Simulation summary

[revTPSS] TiHfCr4 [F-43m]: cell volume per atom = 13.6 Å3/atom